Computed values

wurtzite gallium(III) nitride, Sc–Zn complex (Sc_Ga–Zn_Ga), charge 0, spin 1/2, about Cs symmetry, nucleus: Zn with 4 N at 1.97 to 2.22 Å, part of the defect, 2.22 Å from the atom with the most spin
functional: HSE06
remark: the isotropic part lacks core polarization
principal ⁶⁷Zn hyperfine value (smallest in size): -38.7 MHz
principal ⁶⁷Zn hyperfine value (middle in size): -60.8 MHz
principal ⁶⁷Zn hyperfine value (largest in size): -62.1 MHz

wurtzite ZnO (space group P63mc), Pt on Zn's site, charge -1, spin 1/2, about Cs symmetry, nucleus: Zn with 4 O at 1.95 to 2.02 Å, 3.73 Å from the atom with the most spin
functional: HSE06
remark: the isotropic part lacks core polarization
principal ⁶⁷Zn hyperfine value (smallest in size): 6.79 MHz
principal ⁶⁷Zn hyperfine value (middle in size): 7.21 MHz
principal ⁶⁷Zn hyperfine value (largest in size): 9.06 MHz